Computed values

We ran CCSD(T)//ωB97X-D3(BJ) on gaseous BCl2(acac) (name: (acetylacetonato)dichloroborane) (remark: not checked against measurements) and found that its vertical IP is 9.92 eV, its adiabatic ionization energy is 9.43 eV and its vertical electron affinity is 0.96 eV. When gaseous WCl5(thf) (name: pentachloro(tetrahydrofuran)tungsten) is calculated with B2GP-PLYP-D3(BJ)//ωB97X-D3(BJ) (remark: not checked against measurements), the vertical IP is 7.72 eV, the adiabatic ionization energy is 7.63 eV, the vertical electron affinity is 2.70 eV, the adiabatic electron affinity (AEA) is 2.95 eV and the anion VDE is 3.13 eV. When gaseous WCl2Br3 (name: tribromodichlorotungsten) is calculated with ωB97M-V//ωB97X-D3(BJ) (remark: not checked against measurements; unsure, as CCSD(T) disagrees), the vertical IP is 8.77 eV. When gaseous W(vtms)(CO)4 (name: tetracarbonyl(vinyltrimethylsilane)tungsten) is calculated with r²SCAN-D4//ωB97X-D3(BJ) (remark: not checked against measurements), the vertical IP is 7.56 eV, the adiabatic IP (cation undergoes rearrangement) is 7.41 eV, the vertical electron affinity is 0.63 eV, the adiabatic EA with rearrangement of the anion is 1.82 eV and the VDE of the rearranged anion is 2.38 eV.